DFT results

Calculations on a near-interface oxygen vacancy in the a-Al2O3/SnO(001) stack (d = 6.1 Å from interface 2 into a-Al2O3, local coordination 3 × Al) with HSE06+D3(BJ) (remark: one site in one model; shallow levels aren't counted; a lower structure may be missing) yield a stable charge across the gap of SnO of 2 e.